DFT results

HfSn₃O₈ [P2] / r²SCAN / formation energy from the elements: -2.38 eV per atom
corundum-type Ti₂O₃, H incorporated on the O sublattice, doped with 4.17% hydrogen / r²SCAN (remark: doubtful: the average over energy may be far from the value at the Fermi level itself, and can even change the other way) / electronic DOS in a window of about ±0.4 eV centered on the Fermi energy: 0.453 states/eV per atom
(010) Zr₂Pt₂Ga surface [C2/c], film thickness 5.6 Å / r2SCAN+SOC (remark: doubtful: it includes the strain energy of another functional's geometry) / γ_surf: 1.76 J/m2
(110) Ti₃Mo surface [Imma], film thickness 6.8 Å / optB88-vdW / electronic DOS in a window of about ±0.2 eV centered on the Fermi energy: 1.559 states/eV per atom
Rh₆Al₆SiGe₂ [R3̄] / r²SCAN / V/N: 15.1 Å³ per atom
Y3O [P6322], neutral C interstitial, 24-atom cell, Y-rich / PBEsol / E_f: -0.57 eV
Rh₃CuZn₂, (010) slab, around 13 Å thick, {110} surface in the parent cubic setting / AM05 / electronic DOS in a window of about ±0.2 eV centered on the Fermi energy: 1.320 states/eV per atom
Ba₄O₃ [P4̄3m], Ca incorporated on the Ba sublattice, substituted fraction x = 1/16 / LDA (remark: doubtful: it includes the strain energy of another functional's geometry) / substitutional energy: -0.38 eV